{"compound": "Cs2PdH2", "space_group": "Pnnm", "system": "(001) surface, 13.6 Å film", "method": "PET-OMat-S+D3(BJ) (machine-learned potential)", "surface formation energy [J m⁻²]": 0.25}
{"compound": "Mg2SeTe", "space_group": "R-3m", "system": "(11-20) surface, 8.0 Å film", "method": "PBEsol+D4", "surface formation energy [J m⁻²]": 0.76}
{"compound": "(0001) Cu₃Si surface", "space_group": "P6₃/mmc, hexagonal", "system": "8.1 Å film", "method": "r²SCAN", "surface formation energy [J m⁻²]": 1.22}
{"compound": "(10-10) SiZr₂ surface", "space_group": "P-62m, hexagonal", "system": "6.3 Å film", "method": "PET-OMAD-S (machine-learned potential)", "surface formation energy [J m⁻²]": 1.93}
{"compound": "(110) Cr₅V₄ surface", "space_group": "I4/mmm, tetragonal", "system": "12.2 Å film", "method": "HISS", "remark": "doubtful: it includes the strain energy of another functional's geometry", "surface formation energy [J m⁻²]": 3.32}
{"compound": "(100) HfOTi₂ surface", "space_group": "Cmmm, orthorhombic", "system": "11.4 Å film", "method": "PBEsol", "surface formation energy [J m⁻²]": 2.06}
{"compound": "GdPdIn", "space_group": "P-62m", "system": "(10-10) surface, 13.1 Å film", "method": "r²SCAN", "surface formation energy [J m⁻²]": 1.33}
{"compound": "(11-20) B₂Ga₂InSb₅ surface", "space_group": "R3m, rhombohedral", "system": "4.1 Å film", "method": "optPBE-vdW", "remark": "doubtful: it includes the strain energy of another functional's geometry", "surface formation energy [J m⁻²]": 0.35}
{"compound": "(010) AlF₆In₂ surface", "space_group": "C2/m, monoclinic", "system": "14.5 Å film", "method": "r²SCAN", "surface formation energy [J m⁻²]": 0.27}
{"compound": "(100) CdF₆K₂Na surface", "space_group": "I4/m, tetragonal", "system": "9.0 Å film", "method": "HISS", "remark": "doubtful: it includes the strain energy of another functional's geometry", "surface formation energy [J m⁻²]": 0.35}
{"compound": "Ag3In", "space_group": "Pmmn", "system": "(100) surface, 9.4 Å film", "method": "r²SCAN", "surface formation energy [J m⁻²]": 0.79}
{"compound": "(100) Ga₄LaTi₂ surface", "space_group": "I4/mmm, tetragonal", "system": "3.4 Å film", "method": "HSE06", "remark": "doubtful: it includes the strain energy of another functional's geometry", "surface formation energy [J m⁻²]": 1.61}